DFT results

formula; symmetry; case; functional; remark; substitutional energy [eV]
scheelite-type strontium molybdate; I4_1/a; point defect Ba(Sr), sublattice concentration 1/8; DFT-LDA; doubtful: it includes the strain energy of another functional's geometry; 0.30
Föppl-structure lithium peroxide; -; point defect W(Li) (site 2 of 2), sublattice concentration 1/16; GGA-PBEsol; doubtful; -6.05